[LAK on r2SCAN geometries] amorphous In-Ga-Zn oxide (In:Ga:Zn = 1:2:1), Ga atom (neighbours O at 1.83, 1.93 and 1.94 Å; nearest metal Ga at 2.95 Å; 1.74 Å from the defect) with the most spin in its sphere at an O vacancy (charge +1; the missing O was bonded to 3 Ga; nearest metals Ga at 1.7 Å, Ga at 1.9 Å, Ga at 2.6 Å, Ga at 3.4 Å and Zn at 3.4 Å) (remark: a learned potential made the glass; this form is never the stable one in HSE06): local s spin magnetization inside the PAW sphere = 0.060 electrons, p component of the local spin magnetization in the PAW sphere = 0.074 electrons, on-site d spin population (PAW sphere) = 0.011 electrons
[RPBE//r2SCAN+rVV10] MgO(100), starting from the clean surface, with 8.5 O per nm² each exchanged for 2 F, removal of one surface atom as MgF2(g), 1.41 nm² supercell (remark: not checked against measurements; a rebuilt layer, which a real surface needn't reach; an upper bound): minimum removal energy over the sites sampled, any ligands coming from the surface = 3.60 eV